Calculated properties

| compound | functional | remark | result |
|---|---|---|---|
| orthorhombic HfSi(110)/cubic TaN(100) | r2SCAN+rVV10 | - | work of separation (WoS) 2.29 J m-2; shortest interatomic distance across the interface 2.11 Å; work function difference (HfSi minus TaN) 0.800 eV |
| cubic YN(100)/tetragonal Ga$_{2}$AsP(001) [zincblende (100)] | r2SCAN+rVV10 | - | work of separation (WoS) 1.21 J m-2; shortest interatomic distance across the interface 1.96 Å; interfacial dipole energy -1.90 eV |
| P63/mcm Ti5Si3(10-10) on Fm-3m Al(100), fit 3 | r2SCAN+rVV10 | - | work of separation (WoS) 3.47 J m-2; shortest interatomic distance across the interface 2.42 Å; work function difference (Ti$_{5}$Si$_{3}$ minus Al) -0.636 eV |
| tetragonal ZnSiAs$_{2}$(101)/hexagonal WS$_{2}$(0001) | r2SCAN+rVV10 | - | work of separation (WoS) 0.204 J m-2; shortest interatomic distance across the interface 2.95 Å; interfacial dipole energy 0.0492 eV |
| bcc Nb(110)/orthorhombic Zr$_{3}$N$_{4}$(101) | r2SCAN+rVV10 | this method failed a lab check: work of separation | work of separation (WoS) 2.65 J m-2 |
| Rh(111)/Li$_{2}$CO$_{3}$(001) (zabuyelite structure) | r2SCAN+rVV10 | this method failed a lab check: a work of adhesion's change between two substrates | interfacial cleavage energy 0.510 J m-2; work of adhesion (lesser of the work of separation and twice the metal surface energy) 0.511 J m-2; contact angle 144 ° |
| rhombohedral InSe(0001)/orthorhombic Sr$_{2}$SnS$_{4}$(100), coincidence cell 2 | r2SCAN+rVV10 | - | work of separation (WoS) 0.248 J m-2; shortest interatomic distance across the interface 3.10 Å; interfacial dipole energy 0.309 eV |
| trigonal Mg$_{3}$Nb$_{6}$O$_{11}$(01$\bar{1}$2)/cubic InP(110) | r2SCAN+rVV10 | - | work of separation (WoS) 1.44 J m-2; shortest interatomic distance across the interface 2.27 Å; interfacial dipole energy -0.923 eV |
| tetragonal Sn(100)/bcc W(110) | r2SCAN+rVV10 | - | work of separation (WoS) 3.22 J m-2; shortest interatomic distance across the interface 2.81 Å; work function difference (Sn minus W) -0.833 eV |
| P63/mmc Ti(10-11) on Imma MgB7(001) | r2SCAN+rVV10 | this method failed a lab check: work of separation | work of separation (WoS) 4.24 J m-2 |
| orthorhombic BaPdS$_{2}$(110)/tetragonal CuGaSe$_{2}$(101) | r2SCAN+rVV10 | - | work of separation (WoS) 0.574 J m-2; shortest interatomic distance across the interface 2.20 Å; interfacial dipole energy -1.30 eV |
| tetragonal Ba$_{2}$SnO$_{4}$(001)/cubic Ge(110), coincidence cell 2 | r2SCAN+rVV10 | - | work of separation (WoS) 0.640 J m-2; shortest interatomic distance across the interface 1.94 Å; interfacial dipole energy -3.25 eV |
| antiperovskite Ti$_{3}$InN(100)/B2 VTc(100) | r2SCAN+rVV10 | - | work of separation (WoS) 6.36 J m-2; shortest interatomic distance across the interface 2.06 Å; work function difference (Ti$_{3}$InN minus VTc) -0.233 eV |
| cubic Na$_{2}$Se(111)/rhombohedral Al$_{2}$O$_{3}$(0001) | r2SCAN+rVV10 | - | work of separation (WoS) 1.82 J m-2; shortest interatomic distance across the interface 2.32 Å; interfacial dipole energy -2.54 eV |
| hexagonal Ti$_{2}$AlC(0001)/cubic LaMg(111) | r2SCAN+rVV10 | - | work of separation (WoS) 2.45 J m-2; shortest interatomic distance across the interface 2.49 Å; work function difference (Ti$_{2}$AlC minus LaMg) 2.30 eV |
| body-centered tetragonal In(101)/zinc-blende ZnTe(110) | r2SCAN+rVV10 | this method failed a lab check: work of separation | work of separation (WoS) 0.424 J m-2 |
| hexagonal Pd$_{2}$Si(10$\bar{1}$0)/D03 LaMg$_{3}$(100) | r2SCAN+rVV10 | - | work of separation (WoS) 2.67 J m-2; shortest interatomic distance across the interface 2.54 Å; work function difference (Pd$_{2}$Si minus LaMg$_{3}$) 1.68 eV |
| triclinic HfZrO$_{4}$(001) [baddeleyite (001)]/cubic ZnS(110), coincidence cell 2 | r2SCAN+rVV10 | - | work of separation (WoS) 0.801 J m-2; shortest interatomic distance across the interface 1.94 Å; interfacial dipole energy -0.213 eV |
| F-43m ZnS(110) on P4/nmm Ba2OTe(001) | r2SCAN+rVV10 | - | work of separation (WoS) 0.354 J m-2; shortest interatomic distance across the interface 2.70 Å; interfacial dipole energy 1.31 eV |
| cubic NaCl(100)/orthorhombic Ba$_{5}$Sb$_{4}$(001), coincidence cell 2 | r2SCAN+rVV10 | - | work of separation (WoS) 0.305 J m-2; shortest interatomic distance across the interface 3.04 Å; interfacial dipole energy -0.0290 eV |
| tetragonal ZnGeP$_{2}$(110)/half-Heusler DyNiSb(110) | r2SCAN+rVV10 | - | work of separation (WoS) 1.56 J m-2; shortest interatomic distance across the interface 2.27 Å; interfacial dipole energy 1.37 eV |
| cubic Co$_{2}$MnSi(110)/cubic NaCl(110) | r2SCAN+rVV10 | this method failed a lab check: work of separation | work of separation (WoS) 0.654 J m-2 |
| cubic Cu$_{3}$Au(111)/grossite CaAl$_{4}$O$_{7}$(100) | r2SCAN+rVV10 | this method failed a lab check: work of separation | work of separation (WoS) 0.828 J m-2 |
| tetragonal SrS$_{2}$(112)/cubic NaBr(100) | r2SCAN+rVV10 | - | work of separation (WoS) 0.394 J m-2; shortest interatomic distance across the interface 2.95 Å; interfacial dipole energy 0.0857 eV |
| tetragonal InGaP$_{2}$(112) [zincblende (110)]/tetragonal InGaSb$_{2}$(100) [zincblende (110)] | r2SCAN+rVV10 | - | work of separation (WoS) 0.735 J m-2; shortest interatomic distance across the interface 2.55 Å; interfacial dipole energy 0.377 eV |
| Cr(110)/HfO$_{2}$(001) (tetragonal zirconia structure) | r2SCAN+rVV10 | this method failed a lab check: a work of adhesion's change between two substrates | interfacial cleavage energy 2.17 J m-2; work of adhesion (lesser of the work of separation and twice the metal surface energy) 2.17 J m-2; contact angle 108 ° |
| monoclinic BiVO$_{4}$(010)/rhombohedral BaTiF$_{6}$(10$\bar{1}$0) | r2SCAN+rVV10 | - | work of separation (WoS) 0.493 J m-2; shortest interatomic distance across the interface 2.54 Å; interfacial dipole energy 0.274 eV |
| cubic YSb(100)/fcc Rh(100) | r2SCAN+rVV10 | - | work of separation (WoS) 2.98 J m-2; shortest interatomic distance across the interface 2.64 Å; work function difference (YSb minus Rh) -1.06 eV |
| monoclinic Nb$_{2}$Se$_{3}$(10$\bar{1}$)/cubic BaF$_{2}$(110) | r2SCAN+rVV10 | this method failed a lab check: work of separation | work of separation (WoS) 0.395 J m-2 |
| cubic ZrO$_{2}$(111)/cubic BP(110) | r2SCAN+rVV10 | - | work of separation (WoS) 1.82 J m-2; shortest interatomic distance across the interface 1.44 Å; interfacial dipole energy -1.30 eV |
| orthorhombic NiSi(001)/rhombohedral Ba$_{2}$PCl(10$\bar{1}$4), coincidence cell 2 | r2SCAN+rVV10 | this method failed a lab check: work of separation | work of separation (WoS) 1.32 J m-2 |
| fcc Cu(111)/cubic Si(111) | r2SCAN+rVV10 | this method failed a lab check: work of separation | work of separation (WoS) 3.01 J m-2 |